PBEsol+SOC run on W₂N (No. 194) finished: electrical resistivity at 300 K = 24.0 μΩ·cm [experiment: W2N (β, Fm-3m): resistivity = 71 μΩ cm (298 K)]
PBEsol+SOC run on fluorite-type PtAl₂ (No. 225) finished: electrical resistivity at 300 K = 7.6 μΩ·cm
r²SCAN run on Ba₂ZrNbO₆ (No. 225) finished: electrical resistivity at 300 K = 17.0 μΩ·cm
r²SCAN run on NdPt₅ (No. 191) finished: electrical resistivity at 300 K = 22.0 μΩ·cm
PBEsol+SOC run on melonite (NiTe₂) finished: electrical resistivity at 300 K = 19.0 μΩ·cm
r²SCAN run on hexagonal WC finished: electrical resistivity at 300 K = 13.0 μΩ·cm [experiment: resistivity = 20 μΩ cm (298 K)]
PBEsol+SOC run on Ti2SnC MAX phase (P63/mmc) finished: electrical resistivity at 300 K = 14.0 μΩ·cm
PBEsol+SOC run on TiW (No. 38) finished: electrical resistivity at 300 K = 36.0 μΩ·cm
GGA-PBEsol run on Ca₂Ni₇P₄ (No. 31) finished: electrical resistivity at 300 K = 87.0 μΩ·cm
r²SCAN run on SrZn₁₁ (No. 141) finished: electrical resistivity at 300 K = 16.0 μΩ·cm
r²SCAN run on Heusler LiNi2Ge (Fm-3m) finished: electrical resistivity at 300 K = 9.5 μΩ·cm
r²SCAN run on Zr₃ZnN (No. 63) finished: electrical resistivity at 300 K = 57.0 μΩ·cm
PBEsol+SOC run on HfCuSi₂ (No. 129) finished: electrical resistivity at 300 K = 20.0 μΩ·cm
GGA-PBEsol run on orthorhombic MnFeP finished: electrical resistivity at 300 K = 86.0 μΩ·cm
GGA-PBEsol run on tau-Co₂₀Al₃B₆ finished: electrical resistivity at 300 K = 69.0 μΩ·cm
r²SCAN run on A15 Mo₃Ge finished: electrical resistivity at 300 K = 15.0 μΩ·cm [experiment: resistivity = 33.5 μΩ cm]